According to HSE06 hybrid DFT, LiSc2O3H (Immm, #71) has a mean electron effective mass of 0.72 m_e. At the DFT (PBEsol) level, YAuCuSi2 (I-4m2, #119) shows a formation energy of -0.67 eV/atom. At the LAK level, zinc-blende cadmium(II) telluride (F-43m, #216) ((110)-plane biaxial strain: +2%, cell clamped out of plane) shows a calculated smallest direct gap of 1.130 eV. As measured, unstrained CdTe (F-43m) has a band gap of 1.45 eV (298 K). According to DFT (PBEsol), ordered Hf0.5Zr0.5Mo2 (F-43m, #216) has a lowest optical phonon at the zone centre (negative if imaginary) of 139.9 cm⁻¹.